A neutral nitrogen vacancy (V_N) (site 1 of 3) in Ga6N5P (R3, No. 146) (24-atom host supercell, chemical potentials taken from the elemental phases) was studied in HSE06 (remark: doubtful: it includes the strain energy of another functional's geometry), where its defect formation enthalpy ΔHf equals 3.1 eV.
A neutral gallium vacancy (V_Ga) (next to 2 As and 2 P) in In5Ga2P6As (P1, No. 1) (28-atom host supercell, chemical potentials taken from the elemental phases) was studied in HSE06 (remark: doubtful: it includes the strain energy of another functional's geometry), where its defect formation enthalpy ΔHf equals 4.4 eV.
A neutral cadmium vacancy (V_Cd) (next to 1 Se and 3 Te) in Cd4Hg2Se3Te3 (Pm, No. 6) (24-atom host supercell, chemical potentials taken from the elemental phases) was studied in r2SCAN, where its defect formation enthalpy ΔHf equals 2.6 eV.
Within WC, neutral antisite yttrium on the strontium sublattice (Y_Sr) in SrLaY2Co (P4/mmm, No. 123) (30-atom host supercell, chemical potentials taken from the elemental phases) (remark: doubtful: it includes the strain energy of another functional's geometry) is found to have a defect formation enthalpy ΔHf of 0.4 eV.
Within r2SCAN+SOC, a neutral carbon vacancy (V_C) (next to 6 W) in Ta3W3C2N4 (P3m1, No. 156) (48-atom host supercell, chemical potentials taken from the elemental phases) (remark: doubtful: it includes the strain energy of another functional's geometry) is found to have a defect formation enthalpy ΔHf of 2.2 eV.
Within PBEsol, a neutral Ta vacancy (site 3 of 4) in TiTa4NbC6 (P3m1) (48-atom cell, from the pure elements) is found to have a defect formation enthalpy ΔHf of 4.4 eV.
A neutral molybdenum vacancy (V_Mo) in MoNi7 (Fm-3m, No. 225) (supercell size: 32 atoms, chemical potential limit: Ni-rich) was studied in PBEsol, where its defect formation enthalpy ΔHf equals 1.0 eV.
Within MACE-MPA-0 (machine-learned potential), a neutral zinc vacancy (V_Zn) in Ti3ZnO (Cmcm, No. 63) (30-atom host supercell, chemical potentials taken from the elemental phases) is found to have a defect formation enthalpy ΔHf of 1.8 eV.
Within r2SCAN, neutral antisite sulfur on the copper sublattice (S_Cu) in SrCu2GeS4 (P3_221, No. 154) (24-atom host supercell, chemical potentials taken from the elemental phases) is found to have a defect formation enthalpy ΔHf of 1.7 eV.
A neutral nickel vacancy (V_Ni) in Mg2NiAg (P4/mmm, No. 123) (32-atom host supercell, chemical potentials taken from the elemental phases) was studied in PBEsol, where its defect formation enthalpy ΔHf equals 0.4 eV.
Neutral antisite zirconium on the indium sublattice (Zr_In) in Y3In3ZrTe8 (R-3m, No. 166) (30-atom host supercell, chemical potentials taken from the elemental phases) was studied in PBEsol (remark: doubtful), where its defect formation enthalpy ΔHf equals 0.6 eV.
A neutral aluminum vacancy (V_Al) in BaAlGe (P-6m2, No. 187) (24-atom host supercell, chemical potentials taken from the elemental phases) was studied in AM05 (remark: doubtful: it includes the strain energy of another functional's geometry), where its defect formation enthalpy ΔHf equals 1.0 eV.
Within LDA, a neutral platinum vacancy (V_Pt) (site 2 of 4) in Pt9Pd2Au (P4/mmm, No. 123) (24-atom host supercell, chemical potentials taken from the elemental phases) (remark: doubtful: it includes the strain energy of another functional's geometry) is found to have a defect formation enthalpy ΔHf of 1.8 eV.
Neutral antisite platinum on the copper sublattice (Pt_Cu) (next to 2 Au, 6 Cu and 4 Pt) in Pt2AuCu5 (I4/mmm, No. 139) (32-atom host supercell, chemical potentials taken from the elemental phases) was studied in r2SCAN, where its defect formation enthalpy ΔHf equals 0.4 eV.
Within PET-OMAD-S (machine-learned potential), a neutral tellurium vacancy (V_Te) (site 3 of 3) in La2SbTe3 (P4/nmm, No. 129) (24-atom host supercell, chemical potentials taken from the elemental phases) is found to have a defect formation enthalpy ΔHf of 2.1 eV.
A neutral He interstitial in Sr2MgIr4Ge3 (P-4m2) (30-atom cell, from the pure elements) was studied in PBEsol, where its defect formation enthalpy ΔHf equals 2.1 eV.